DFT results

low-density non-crystalline InGaZnO4 (mass density 5.24 g/cm³), O atom (bonded to 1 In, 1 Ga and 1 Zn at 1.80 to 2.17 Å) (the higher in coupling of 2 such), pristine, quenched model 6 by DFT (r2SCAN) (remark: such values missed their lab check; a learned potential made the glass) -> ¹⁷O NMR quadrupolar coupling parameter C_Q 5.41 MHz, electric field gradient asymmetry parameter 0.47